Simulation summary

Formula	System	Functional	Remark	log₁₀ D$_q$ (cm² s⁻¹), q = +1, at 100 °C	log₁₀ D$_q$ (cm² s⁻¹), q = +1, at 200 °C
H interstitial defect in a low-density amorphous InGaZnO$_4$ network (4.75 g cm⁻³)	168-atom cell, configuration 6	HISS + transition-state theory with r2SCAN prefactors	a learned potential made the glass; the activation energy is too high, to judge by measurements	-22.6	-18.1